First-principles data

| Compound | Space group | Case | Method | Result |
|---|---|---|---|---|
| ordered Sn0.5Si0.5O2(010) surface | Cmmm | thickness t = 12.9 Å | DFT (LDA) | electron affinity (EA) 5.98 eV |
| SrScP | - | (100)-cut slab, around 10 Å in thickness, indices relative to the ordered structure's axes, outermost Sc exchanged for Sn | optB88-vdW | DOS within ~0.2 eV of EF 0.832 states/eV per atom |
| AgCu3(110) surface | P4/mmm | thickness t = 5.7 Å | DFT-PBEsol | DOS within ~0.2 eV of EF 0.361 states/eV per atom |
| Sr2Zn5Ge3 | Cmm2 | - | TM | DOS within ~0.4 eV of EF 0.263 states/eV per atom |